First-principles data

formula & space group & functional & remark & result & expt. \\
\hline
Si$_{0.8125}$Ge$_{0.1875}$–Si$_{0.65625}$Ge$_{0.34375}$ heterointerface, (001) orientation, at the in-plane lattice constant of Si$_{0.75}$Ge$_{0.25}$ & - & HSE06 with spin–orbit coupling & - & electron barrier from the first layer into the second 0.127 eV; hole barrier from the first layer into the second -0.138 eV; theoretical first layer's gap 1.01 eV; theoretical second layer's gap 0.996 eV & - \\
tetragonal PrRh₂Ge₂(001) & No. 139 & r2SCAN meta-GGA & - & work function 2.27 eV & - \\
Fm-3m Ag(110) on Im-3 IrSb3(110) & - & r2SCAN+rVV10 & - & shortest distance across 2.63 Å & - \\
P63mc CdS(11-20) on Fm-3m BaF2(111) & - & r2SCAN+rVV10 & - & work of separation 0.383 J/m²; shortest distance across 2.20 Å; interface dipole 0.804 eV & - \\
F$\bar{4}$3m gallium phosphide (100)/F$\bar{4}$3m zinc sulfide (100) stack, lattice match 2 & - & r2SCAN+rVV10 with HSE06 band edges & - & valence offset (film less substrate) 0.727 eV; conduction offset (film less substrate) -0.464 eV & the interface of ZnS with GaP: valence band offset = 0.83 eV (GaP's edge is the higher) \\
Pm$\bar{3}$m barium stannate (100)/Fm$\bar{3}$m calcium oxide (100) stack & - & r2SCAN+rVV10 with HSE06 band edges & - & valence offset (film less substrate) -0.674 eV; conduction offset (film less substrate) -3.40 eV & - \\
AlAs$_{0.375}$P$_{0.625}$–AlAs$_{0.25}$P$_{0.75}$ heterointerface, (001) orientation, at the in-plane lattice constant of GaP & - & HSE06 with spin–orbit coupling & - & electron barrier from the first layer into the second -0.0304 eV; hole barrier from the first layer into the second 0.101 eV; theoretical first layer's gap 1.90 eV; theoretical second layer's gap 1.98 eV & - \\
P3$_2$21 silica (10$\bar{1}$0) with a P4$_2$/mnm magnesium antimonate (101) overlayer & - & r2SCAN+rVV10 & - & shortest distance across 1.60 Å & - \\
P4/mmm TiAlN$_2$ (001) [rock salt (100)] with a Fm$\bar{3}$m titanium carbide (100) overlayer & - & r2SCAN+rVV10 & - & work of separation 4.48 J/m²; shortest distance across 2.06 Å; contact potential 2.86 eV & - \\
scandium monosilicide/silicon (110) stack & - & r2SCAN meta-GGA & - & interface energy 1.02 J/m² & - \\
P6/mmm YCo$_5$ (11$\bar{2}$1) contact to F$\bar{4}$3m HfPdSn (100) & - & r2SCAN+rVV10 with HSE06 band edges & this method failed a lab check: a barrier's change between two metals on one substrate & electron barrier 0.382 eV; hole barrier 0.199 eV & - \\
R3m Sb$_2$TeSe$_2$ (0001) with a P$\bar{6}$m2 LiPd (0001) overlayer & - & r2SCAN+rVV10 & this method failed a lab check: work of separation & work of separation 1.07 J/m² & - \\